Crystal  Space group  Theory  Result
Zr2O  P-31m, trigonal  r²SCAN+D3(BJ)  heat of formation -2.04 eV per atom
ordered Sn0.5Si0.5Pb3  P3m1, trigonal  DFT-r2SCAN  mean atomic volume 38.0 Å3/atom